{"formula": "bare a-InGaZnO4", "case": "Xe atom (bonded to Zn of the surface) of reacted XeF2 (split into Xe (on Zn) and 2 × F (on Ga)), surface coverage 0.86 nm⁻²", "xc": "r2SCAN+rVV10", "remark": "one small patch, and a learned potential made the glass; other products may be lower", "adsorbate–substrate bond distance d(Xe–Zn) [angstrom]": 3.02, "height above the topmost non-hydrogen atom of the adsorbate-free surface [angstrom]": 0.9}